Simulation summary

formula & space group & method & result \\
\hline
K₂PbNpCl₈ & P2/m, #10 & r2SCAN+rVV10 & local magnetic moment on Np 2.91 Bohr magnetons \\
AmZnSbO & P4/nmm & DFT-r2SCAN & local magnetic moment on Am 5.59 Bohr magnetons; local magnetic moment on Sb -0.05 Bohr magnetons; local magnetic moment on O -0.08 Bohr magnetons \\
TaFe & Pm-3m & DFT-r2SCAN & local magnetic moment on Ta -0.31 Bohr magnetons; local magnetic moment on Fe 1.59 Bohr magnetons \\
MoCo₁₀B₃ & Fm3̄m, #225 & DFT-r2SCAN & local magnetic moment on Mo -0.12 Bohr magnetons; local magnetic moment on B -0.08 Bohr magnetons \\
NaTcMnAs₂ & I4̄m2, #119 & DFT-r2SCAN & local magnetic moment on Tc 0.06 Bohr magnetons; local magnetic moment on Mn 3.38 Bohr magnetons; local magnetic moment on As -0.08 Bohr magnetons \\
Mg₂Co₃O₈ & P6₃mc, #186 & r2SCAN+U & local magnetic moment on Co 0.82 Bohr magnetons \\
K₂LiEuCl₆ & Fm3̄m, #225 & r2SCAN+rVV10 & local magnetic moment on Eu 6.10 Bohr magnetons; local magnetic moment on Cl -0.03 Bohr magnetons \\
BiCu₃Mn₄O₁₂ & Im3̄, #204 & r2SCAN+U & local magnetic moment on Cu -0.65 Bohr magnetons; local magnetic moment on Mn 2.91 Bohr magnetons; local magnetic moment on O -0.11 Bohr magnetons \\
Li₂ScNpF₈ & C2, #5 & DFT-r2SCAN & local magnetic moment on Np 3.45 Bohr magnetons \\
FrMnF₄ & P4/n, #85 & r2SCAN+U & local magnetic moment on Mn 3.29 Bohr magnetons \\
CrSbTe & P2₁3, #198 & DFT-r2SCAN & local magnetic moment on Cr 3.16 Bohr magnetons; local magnetic moment on Sb -0.18 Bohr magnetons; local magnetic moment on Te -0.10 Bohr magnetons \\
BiHfIrO₆ & P3̄1c, #163 & DFT-r2SCAN & local magnetic moment on Ir 0.80 Bohr magnetons; local magnetic moment on O 0.14 Bohr magnetons \\
KAgRhF₆ & P312, #149 & DFT-r2SCAN & local magnetic moment on Ag 0.10 Bohr magnetons; local magnetic moment on Rh 0.51 Bohr magnetons; local magnetic moment on F 0.04 Bohr magnetons \\
Li₄CrVO₆ & C2, #5 & r2SCAN+U & local magnetic moment on Cr 2.36 Bohr magnetons; local magnetic moment on V 0.10 Bohr magnetons \\
BaMoF₇ & P2₁/c, #14 & r2SCAN+U & local magnetic moment on Mo 0.52 Bohr magnetons \\
MnRh₃Al₂ & P3̄m1, #164 & DFT-r2SCAN & local magnetic moment on Mn 3.87 Bohr magnetons; local magnetic moment on Al -0.03 Bohr magnetons \\
EuPaI₆ & C2/c, #15 & r2SCAN+rVV10 & local magnetic moment on Eu 6.86 Bohr magnetons; local magnetic moment on Pa 1.10 Bohr magnetons \\
Ce₄CuOS₆ & P6₃mc, #186 & DFT-r2SCAN & local magnetic moment on O -0.03 Bohr magnetons \\
Rh₂NiSb & P4/mmm, #123 & DFT-r2SCAN & local magnetic moment on Rh 0.21 Bohr magnetons; local magnetic moment on Ni 0.63 Bohr magnetons \\
Cs₂CuF₄ & Cmce, #64 & r2SCAN+U & local magnetic moment on Cu 0.78 Bohr magnetons \\
BaSr₁₄La & P4/mmm, #123 & DFT-r2SCAN & local magnetic moment on Ba 0.10 Bohr magnetons; local magnetic moment on La 0.20 Bohr magnetons \\
GdSc₃(BO₃)₄ & P1̄, #2 & DFT-r2SCAN & local magnetic moment on Gd 6.86 Bohr magnetons \\
Rb₂LiYbF₆ & Fm3̄m, #225 & DFT-r2SCAN & local magnetic moment on Yb 0.96 Bohr magnetons \\
Ce₃NCl₃ & P2₁/m, #11 & DFT-r2SCAN & local magnetic moment on N -0.06 Bohr magnetons \\